Calculated properties

Formula & Symmetry & System & Functional & Remark & Result \\
\hline
freestanding 2H-phase WS$_{2}$ monolayer with one W atom replaced by Ta under 2% in-plane biaxial tension & - & - & DFT-HSE06 & a lower bound, as the guest's own compounds aren't counted; not checked against measurements & formation energy when neutral (W-rich, with Ta from bcc Ta) -0.83 eV; formation energy when neutral (S-rich, with Ta from bcc Ta) -3.53 eV \\
OH adsorbed on Rh(211) already carrying 7.5 C adatoms per square nanometre & - & 1.07 nm² cell & RPBE//rev-vdW-DF2 & the same calculation in rev-vdW-DF2 missed its lab check on clean surfaces; the surface itself rearranges; the search may have missed a lower arrangement of the layer; may include a further rebuilding of the surface & formation energy (against H2O(g) and H2(g)) 0.11 eV; change in adsorption energy from the clean surface (positive if weaker) 0.31 eV \\
θ-alumina & C2/m & Al-site vacancy paired with N on the O site, charge -1, spin 1/2, on the Al site with 4 O at a mean 1.77 Å and the O site with 3 Al at a mean 1.79 Å, about C1 symmetry, nucleus: N with 1 O at 1.35 Å and 2 Al at 1.89 to 2.02 Å, part of the defect and with the most spin & DFT-HSE06 & this charge is never the stable one & isotropic ¹⁴N hyperfine coupling a 22.0 MHz; axial ¹⁴N hyperfine coupling b (A∥ = a + 2b) 31.0 MHz; quadrupole coupling eQVzz/h of ¹⁴N -5.79 MHz; field-gradient asymmetry η 0.72; net spin on the atom (in its Voronoi cell) 0.589 electrons; net s spin on the atom (in its PAW sphere) 0.015 electrons \\
c-silicon & - & substitutional Te paired with substitutional S, in its lowest form at each charge & DFT-HSE06 & - & relaxation volume (charge +2, Fermi level at the valence band top) 13.2 Å³; relaxation volume (charge +2, Fermi level at the conduction band bottom) 7.5 Å³; slope of the formation energy with tensile biaxial strain in the (001) plane (charge +2, Fermi level at the valence band top) -101 meV/%; slope of the formation energy with tensile strain under uniaxial stress along [110] (charge +2, Fermi level at the valence band top, minimum over orientations) -98 meV/%; slope of the formation energy with tensile strain under uniaxial stress along [110] (charge +2, Fermi level at the valence band top, maximum over orientations) 4 meV/% \\
amorphous Ga-Zn oxide (Ga:Zn = 5:1) & - & Ga atom (with a share of the trapped electrons; neighbours O at 1.89, 1.94 and 2.00 Å; nearest metal Ga at 2.41 Å; 2.54 Å from the defect) at interstitial H (charge -1; as a hydroxyl; nearest metals Zn at 2.5 Å, Ga at 2.5 Å, Ga at 2.6 Å, Ga at 2.6 Å and Ga at 2.8 Å) & LAK ΔSCF on r2SCAN geometries & not checked against measurements; a learned potential made the glass; metals trap two of the electrons; without the cell's charged background, about 0.2 eV higher per unit of positive charge & core-level Ga 2p binding-energy shift (relative to its element's mean in the defect-free film) -0.01 eV \\
interstitial O near the interface of amorphous Al2O3 on β-Ga2O3(-201) & - & 4.2 Å into the β-Ga2O3 from interface 1, bonded to 2 O at charge +2, bonded to 3 Ga at charge -2 & DFT-HSE06 & one site in one model; not converged with the cell's size; this method missed its lab check & transition level above valence band of β-Ga2O3 (0/-2) 3.13 eV; transition level below conduction band of β-Ga2O3 (0/-2) 1.07 eV; transition level above valence band of amorphous Al2O3 (0/-2) 2.43 eV; transition level below conduction band of amorphous Al2O3 (0/-2) 3.00 eV \\
bare β-Ga$_{2}$O$_{3}$ (010) surface & - & surface Ga atom (bonded to 3 O, and to O of the adsorbate; 0.1 Å below the adsorbate-free surface's top heavy atom; Ga-O 1.81 to 1.87 Å, Ga-adsorbate O 1.89 Å) beside reacted HCOOH (split into CHO2 (on Ga) and H (on O)), coverage 0.73 per nm² & r2SCAN on r2SCAN+rVV10 geometries & the surface is metastable, as it has a lower form; other products may be lower & Bader charge of Ga (ground state) 1.93 e; Bader charge of Ga (with the core hole, counting its charge) 2.33 e \\
monoclinic zirconia & P2$_{1}$/c & O-site vacancy paired with Ga on the Zr site, charge 0, spin 1/2, on the O site with 3 Zr at a mean 2.09 Å, about C1 symmetry, nucleus: O with 3 Zr at 2.06 to 2.17 Å, 4.58 Å from the atom with the most spin & r2SCAN on HSE06 geometries & this charge is never the stable one & quadrupole coupling eQVzz/h of ¹⁷O 1.61 MHz; net spin on the atom (in its Voronoi cell) 0.056 electrons \\
pristine Ir(111) & - & ordered monolayer of the carboxylic acid C12H24O3 (R-COOH → RCOO* + ½ H2, R = 11-hydroxyundecyl), 3.93 molecules per nm², 1 per cell & BEEF-vdW on rev-vdW-DF2 geometries & not checked against measurements; a thicker slab probably binds a little more strongly & reaction energy per molecule (from the uncoated surface and the gas, negative if favourable) -1.13 eV \\
diamond-cubic Ge & Fd-3m & Bi on Ge's site next to C on Ge's site, at the measured lattice, charge 0, spin 1/2, about C3v symmetry, nucleus: Ge with 4 Ge at 2.44 to 2.46 Å, 3.65 Å from the atom with the most spin, mean of 3 alike & DFT-HSE06 & the isotropic part lacks core polarization & principal ⁷³Ge hyperfine value (smallest in size) -7.11 MHz; principal ⁷³Ge hyperfine value (middle in size) -7.29 MHz; principal ⁷³Ge hyperfine value (largest in size) -8.70 MHz \\
SiH$_{4}$ adsorbate on tetragonal MoSi$_{2}$(112) (Si termination) precovered with C$_{6}$H$_{6}$ at 1.8 nm⁻² & - & 1.65 nm² cell & r2SCAN+rVV10//rev-vdW-DF2 & the same calculation in rev-vdW-DF2 missed its lab check on clean surfaces; the clean surface's cell may differ in width & change in adsorption energy from the clean surface (positive if weaker) -0.06 eV \\
amorphous In-Ga-Zn oxide (In:Ga:Zn = 1:3:6) & - & Zn atom (bonded to 4 O; 3.40 Å from the defect) at interstitial H (charge -1; as a hydroxyl; nearest metals Zn at 2.5 Å, Zn at 2.6 Å, In at 2.7 Å, In at 2.8 Å and In at 3.1 Å) & DFT-r2SCAN & such values missed their lab check; a learned potential made the glass; metals trap two of the electrons, and in HSE06 such forms are almost never as stable as charge +1 & quadrupole coupling C_Q of ⁶⁷Zn -16.9 MHz; field-gradient asymmetry η 0.19 \\